Crystal	Case	Theory	Remark	Result
amorphous In-Ga-Zn-O (In:Ga:Zn = 4:2:3)	O atom (bonded to 3 In and 1 Zn; to 2 In and 1 Zn without the defect; 3.58 Å from the defect) at an O vacancy (charge 0; the missing O was bonded to 3 In and 1 Zn; nearest metals Zn at 1.8 Å, In at 2.1 Å, In at 2.6 Å, In at 2.7 Å and Ga at 3.1 Å)	HSE06 on r2SCAN geometries	such values missed their lab check; a learned potential made the glass	oxygen-17 quadrupolar coupling C_Q -2.23 MHz
bare a-InGaZnO4	Si atom (bonded to 3 H and N, and to O of the surface) of intact adsorbed SiH3(NMe2), coverage 0.86 per nm²	r2SCAN ΔSCF on r2SCAN+rVV10 geometries	its lab check passed, but had no case like this; one small patch, and a learned potential made the glass; at best metastable, as a reacted form is lower	Si 2p3/2 XPS peak position on a binding-energy scale zeroed at the adsorbate-free surface's vacuum level and calibrated with one measured line 106.73 eV